{"formula": "RhPdZnGa", "sg": "No. 99", "case": "(1 1 0)-oriented surface, 8.6 Å film", "xc": "r²SCAN+rVV10", "work function [eV]": 4.93}
{"formula": "Fe3Ga2", "sg": "No. 166", "case": "(11-20)-oriented surface, 8.1 Å film", "xc": "vdW-DF-cx", "work function [eV]": 4.57}